We ran PBEsol on trigonal AuInSe2 [P3m1, #156] and found that its density is 7.082 g/cm³, its mean NN distance is 2.577 Å, its cell length a is 4.296 Å, its unit-cell edge length c is 6.889 Å and its ⟨d⟩ from the In site to its 4 NNs is 2.680 Å. When rhombohedral Cs2CdSeSO6 [R3m, #160] (pressure: 3 GPa) is calculated with r²SCAN (remark: doubtful), the direction-averaged hole mass mh (harmonic mean) is 2.561 mₑ. When tetragonal ScIrSi3 [I4mm, #107] is calculated with PBEsol, the cell length a is 4.057 Å, the unit-cell edge length c is 9.781 Å, the density is 6.630 g/cm³, the mean NN distance is 2.437 Å, the shortest Si–neighbor distance in the first coordination shell is 2.279 Å and the maximum distance from Si to its first-shell neighbors is 2.501 Å. We ran r²SCAN on rhombohedral Al8P7Sb [R3m, #160] (remark: doubtful: so small a gap may close between the k-points) and found that its calculated E_gap is 0.06 eV.